DFT results

| Compound | Symmetry | Case | Theory | Remark | Result |
|---|---|---|---|---|---|
| Nb2TaN3 | #155 | -2% biaxial strain in the (0001) plane | PET-MAD-S 1.6 (machine-learned potential) | - | energy relative to the unstrained cell 18.10 meV/atom; mean in-plane stress, positive in tension -13.66 GPa |
| Ti3Hf2N5 | #71 | +3% biaxial strain in the (010) plane | DFT (PBEsol) | doubtful | energy relative to the unstrained cell 34.58 meV/atom |
| alpha-PbO | P4/nmm | -0.5% biaxial strain in the (001) plane | PBE+D3(BJ) | - | energy relative to the unstrained cell 0.379 meV/atom; mean in-plane stress, positive in tension -0.579 GPa |
| Cd6Se5Te | #8 | +2.25% biaxial strain in the (010) plane | MACE-MPA-0 (machine-learned potential) | - | energy relative to the unstrained cell 5.826 meV/atom; mean in-plane stress, positive in tension 1.335 GPa |